Computed values

* beta-gallium oxide (space group C2/m), Cd substituting for Ga, Ga_oct site, defect charge -1: GGA-PBEsol on-site force constant of Cd (softest direction) 8.6 eV/Å², on-site force constant of Cd (intermediate direction) 14.8 eV/Å², on-site force constant of Cd (stiffest direction) 16.4 eV/Å²